{"formula": "magnesium oxide", "case": "missing O atom paired with Al incorporated on the Mg sublattice, charge +1, atom: Al with 5 O at 1.94 to 1.98 Å, part of the defect", "xc": "r²SCAN", "ground-state partial charge on aluminum from Bader analysis [e]": 1.17}